Calculated properties

DD-PBE0 on HSE06 geometries predicts that the Cu–Ca complex (Cu_i–Ca_Hf) in monoclinic hafnia (charge 0, spin 1/2, about C1 symmetry, nucleus: O with 1 Cu at 1.90 Å, 2 Hf at 2.05 to 2.13 Å and 1 Ca at 2.32 Å, 1.9 Å from the atom with the most spin) has an isotropic ¹⁷O hyperfine constant A_iso of -33.9 MHz, an electron–nuclear dipolar coupling constant T for ¹⁷O (A∥ = A_iso + 2T) of -16.3 MHz, an e²qQ/h for ¹⁷O of -3.64 MHz and a Voronoi spin population of the atom of 0.091 electrons.